the reaction CH3CNC* + O* → CH2CNC* + OH* on Ru(10-15) / rev-vdW-DF2 (remark: not checked against measurements) / surface reaction energy ΔE, each adsorbate in its own cell 0.31 eV
conversion of the ring species cyclo[C(CHCH3)CHCHCHCHCH]* to cyclo[C(CHCH2)CHCHCHCHCH]* with release of H* onto Mo(111) / r²SCAN+rVV10//rev-vdW-DF2 (remark: not checked against measurements) / surface reaction energy ΔE, each adsorbate in its own cell -0.44 eV